MgWO4(010) covered by Au(001); r2SCAN+rVV10; interfacial distance 2.48 Å
CaMoO4(112) covered by Rh(111); r2SCAN+rVV10; interfacial distance 1.54 Å